First-principles data

crystal  symmetry  system  functional  result
Ca2Al2O5  Ima2  -  r2SCAN  r2SCAN Boltzmann-transport lattice thermal conductivity κ_l along the best-conducting direction at 600 K 3.53 W m⁻¹ K⁻¹
MgO  F-43m  temperature: 600  r²SCAN+rVV10  r2SCAN Boltzmann-transport lattice thermal conductivity κ_l along the best-conducting direction at 600 K 59.22 W m⁻¹ K⁻¹; mean κ_lat at 600 K with no phonon–isotope scattering (r2SCAN phonon BTE) 62.33 W m⁻¹ K⁻¹; four-phonon contribution to the total scattering rate of heat-carrying phonons at 600 K (BTE, r2SCAN) 10.3 %; phonon mean free path at 50% cumulative lattice thermal conductivity at 600 K (BTE, r2SCAN) 26.7 nm; lattice contribution to the thermal conductivity along a at 600 K (Boltzmann transport, r2SCAN functional) 59.22 W m⁻¹ K⁻¹; b-axis κ_l at T = 600 K obtained by solving the BTE with the r²SCAN functional 59.22 W m⁻¹ K⁻¹
Al4CdAs4Se  R3m  temperature: 600  r²SCAN+rVV10  r2SCAN Boltzmann-transport lattice thermal conductivity κ_l along the best-conducting direction at 600 K 8.78 W m⁻¹ K⁻¹; mean κ_lat at 600 K with no phonon–isotope scattering (r2SCAN phonon BTE) 6.64 W m⁻¹ K⁻¹; four-phonon contribution to the total scattering rate of heat-carrying phonons at 600 K (BTE, r2SCAN) 28.0 %; phonon mean free path at 50% cumulative lattice thermal conductivity at 600 K (BTE, r2SCAN) 29.7 nm; lattice contribution to the thermal conductivity along a at 600 K (Boltzmann transport, r2SCAN functional) 8.78 W m⁻¹ K⁻¹; b-axis κ_l at T = 600 K obtained by solving the BTE with the r²SCAN functional 8.78 W m⁻¹ K⁻¹
Cu2ZnSiSe3S  Cm  temperature: 600  r2SCAN  r2SCAN Boltzmann-transport lattice thermal conductivity κ_l along the best-conducting direction at 600 K 2.61 W m⁻¹ K⁻¹; mean κ_lat at 600 K with no phonon–isotope scattering (r2SCAN phonon BTE) 2.53 W m⁻¹ K⁻¹; four-phonon contribution to the total scattering rate of heat-carrying phonons at 600 K (BTE, r2SCAN) 18.8 %; phonon mean free path at 50% cumulative lattice thermal conductivity at 600 K (BTE, r2SCAN) 81.0 nm; lattice contribution to the thermal conductivity along a at 600 K (Boltzmann transport, r2SCAN functional) 2.59 W m⁻¹ K⁻¹; b-axis κ_l at T = 600 K obtained by solving the BTE with the r²SCAN functional 2.44 W m⁻¹ K⁻¹